Calculated properties

Pca2_1 ZrO$_2$ (101) slab in vacuum (8 cation layers), polar axis c, with 3 × (O replaced by NH) on each face per 37 Å² cell
functional: one-shot HSE06 on r2SCAN+rVV10 orbitals and geometries
remark: not checked against measurements
energy of the parent bulk crystal relative to the bulk monoclinic (P21/c) phase: 62.4 meV per cation